Calculated properties

formula  space group  case  method  remark  result
bare Cu(111)  -  Hf atom (bonded to 3 N and 5 C) of intact adsorbed HfCp(NMe2)3, coverage 0.67 per nm²  RPBE ΔSCF on r²SCAN+rVV10 geometries  not checked against measurements; less sure for a transition metal in a compound  core-level Hf 4f7/2 binding-energy shift (relative to Hf bonded to 3 N and 5 C in gaseous HfCp(NMe2)3, after adding the adsorbate-free surface's work function) 0.43 eV
the reaction Al(CH3)3* → Al(CH3)2* + CH3* on Al/Ni-terminated NiAl(110) precovered with 2.4 acac per nm²  -  1.64 nm² cell, acac: acetylacetonate  harmonic transition-state theory on r²SCAN+rVV10//rev-vdW-DF2  the same calculation in rev-vdW-DF2 missed its lab check on clean surfaces' barriers; may be too fast, as any rise to the separated fragments isn't counted  base-10 logarithm of the forward reaction rate constant in s⁻¹ at 200 °C 11.3; base-10 logarithm of the forward reaction rate constant in s⁻¹ at 300 °C 11.6; base-10 logarithm of the forward reaction rate constant in s⁻¹ at 400 °C 11.8; log10 of the probability of reaction per impinging gas molecule at 300 °C, provided the layer does not block it -1.5
single Bi atom on S-deficient freestanding monolayer 1H-TaS2, one S atom removed from the top surface  -  -  RPBE on rev-vdW-DF2 geometries  the same calculation in r2SCAN+rVV10 missed its lab check  E_sheet + E_free atom − E_sheet+atom at the most stable site 1.97 eV; saddle-point energy for passing through, measured from the free-atom limit 2.99 eV; energy at the most stable site relative to an adatom on the pristine sheet -0.53 eV; saddle-point energy for permeation through the sheet, relative to an adatom on the pristine sheet 4.43 eV
bare Mo(110) surface  -  O atom (in C4H10AlO; bonded to C and Al, and to 2 Mo of the surface) of reacted AlMe2(OiPr) (split into C4H10AlO (on Mo) and CH3 (on Mo)), adsorbed at an areal density of 0.89/nm²  r²SCAN ΔSCF on r²SCAN+rVV10 geometries  not checked against measurements; other products may be lower  core-level O 1s binding-energy shift (relative to O bonded to C and Al in gaseous AlMe2(OiPr), after adding the adsorbate-free surface's work function) -0.08 eV; initial-state part of the O 1s shift (relative to O bonded to C and Al in gaseous AlMe2(OiPr), after adding the adsorbate-free surface's work function) 2.83 eV; final-state (screening) part of the O 1s shift (relative to O bonded to C and Al in gaseous AlMe2(OiPr), after adding the adsorbate-free surface's work function) -2.91 eV
amorphous In-Ga-Zn oxide (In:Ga:Zn = 1:3:6)  -  Ga atom (neighbours O at 1.83, 1.85 and 1.90 Å; H at 1.57 Å; nearest metal Zn at 3.05 Å; 1.57 Å from the defect) at an O vacancy holding two H (charge +2; as one H on metal and a hydroxyl; the missing O was bonded to 1 In, 1 Ga and 1 Zn; nearest metals Ga at 2.1 Å, Zn at 2.5 Å, In at 2.7 Å, Zn at 3.3 Å and Ga at 3.5 Å)  r²SCAN ΔSCF  not checked against measurements; a learned potential made the glass; without the cell's charged background, about 0.2 eV higher per unit of positive charge  EB(Ga 2p) − ⟨EB(Ga 2p, defect-free film)⟩ 0.13 eV
dissociation of adsorbed cyclo[C(CH2CH3)(SiI2)CHCHCHCH] into adsorbed EtCp and SiI2 on the Si-terminated IrSi(011) surface (lattice parameters b < a < c)  -  -  r²SCAN+rVV10//rev-vdW-DF2  not checked against measurements  reaction energy E_rxn, non-interacting separate adsorbates 0.07 eV
IrAl  Pm-3m, no. 221  W_Ir center  PBEsol + defect scattering theory  not checked against measurements; may not be converged with the cell's size; spin-orbit coupling would change it  dilute-limit defect resistivity per at.% 11.8 μΩ cm per at.%
gaseous AsCl2(SH)  -  -  PBE0-D3(BJ)  -  shortest As-Cl bond in the coordination sphere of the central atom 2.171 Å; largest As-Cl separation between central As and a ligand Cl 2.188 Å; central-atom-to-ligand As-S distance 2.230 Å; intrinsic atomic orbital charge on the central As 0.70 e; atoms-in-molecules (AIM) charge of the central As atom 1.22 e